| Compound | Space group | Case | Functional | Remark | Result |
|---|---|---|---|---|---|
| gamma-Li3AsO4 | Pnma | +1.5% biaxial strain in the (001) plane, other dimensions held | PBE0@PBE | - | calculated lowest direct band-gap energy E_dir 6.715 eV |
| LaSb2 | Cmce | (001) plane strained biaxially by +1.2% | PET-OMat-S (machine-learned potential) | - | volume per atom 31 Å3/atom |
| ZrGe | Fm-3m | - | LAK | - | volume per atom 21 Å3/atom |
| Zn4SbB3O10 | Cm | - | PBE+D3 | - | conduction-band effective mass 0.88 m₀ |
| WCrNb2Ta2N6 | P-6 | - | PET-OMat-S (machine-learned potential) | - | bulk elastic modulus 276 GPa |
| Zn8S7Se | P3m1 | at 10 GPa | MACE-MPA-0 (machine-learned potential) | - | volume per atom 18 Å3/atom |
| ordered FeHg0.5Cd0.5 | Fm-3m | - | AM05 | not the ground state | average DOS within approximately ±0.2 eV of the Fermi level 2.108 states/eV per atom; mean carrier speed at the Fermi energy 1.159 10⁵ m/s; max. atomic spin moment ms 2.794 μ_B |
| TiCuPbO4 | I4mm | - | PBE+U | - | average DOS within approximately ±0.2 eV of the Fermi level 0.140 states/eV per atom |